{"compound": "gaseous GaH2Ph", "system": "name: dihydrido(phenyl)gallium", "method": "binary-encounter-Bethe (BEB) theory on G0W0 levels//ωB97X-D3(BJ)", "remark": "this method missed its lab check", "maximum total EI cross section [Å²]": 18.1}